First-principles data

Ni₁₂Al₁₁Si(112̄1) in P3, no. 143 (NM calculation) was studied in r2SCAN, where its specific surface energy equals 2.2 J/m^2. CoGa₂VTe₆ in P3m1, no. 156 was studied in r2SCAN+rVV10, where its ρ_calc equals 6.03 g cm⁻³, its E_coh per atom equals 3.42 eV/atom and its electronic DOS g(EF) equals 0.177 per eV per atom.